Calculated properties

When chromium solute at the Σ3[1-10](111) symmetrical tilt grain boundary in body-centered cubic molybdenum (most stable site, solute coverage of 1 atom per 0.69 nm²) is calculated with r²SCAN, the distance from the Cr solute to the nearest Mo atom is 2.37 Å, the Q_Bader(Cr solute) is 0.04 e, the on-site moment of the Cr solute by Hirshfeld population analysis is 0.00 Bohr magnetons and the chromium solute atomic volume from Voronoi analysis is 14.2 Å^3.